Simulation summary

r2SCAN+U run on CrK2RbF8 (P2/m, No. 10) finished: effective electron mass in the b direction = 10 m_0, m_e* along a = 13 m_0
r2SCAN+U run on Mn3SiS2F6 (C2, No. 5) finished: electron mass 3° off the c-axis = 0.37 m_0, effective electron mass in the b direction = 0.88 m_0, electron effective mass at 3° from the normal to the bc plane = 0.99 m_0
r2SCAN+rVV10 run on PdCuCl4 (P-1, No. 2) finished: electron mass 3° off the c-axis = 7.7 m_0, effective mass m_n* for electrons 15° away from [110] = 10 m_0
r2SCAN+U run on V2CrO6 (P-1, No. 2) finished: effective mass m_n* for electrons 29° away from [110] = 2.9 m_0, effective mass m_n* for electrons 26° away from [1−11] = 5.2 m_0, effective mass m_n* for electrons 13° away from [1−1−1] = 7.8 m_0
r2SCAN+rVV10 run on Rb6I5 (C2/m, No. 12) finished: m_e* (2° from [100]) = 1.3 m_0, m_e* at 2° from the ab-plane normal = 2.6 m_0, effective electron mass in the b direction = 3.5 m_0
r2SCAN run on V3Na2SeS6 (Amm2, No. 38) finished: m_e* along a = 0.32 m_0, effective electron mass in the b direction = 1.5 m_0, effective mass of electrons along the crystallographic c axis = 2.0 m_0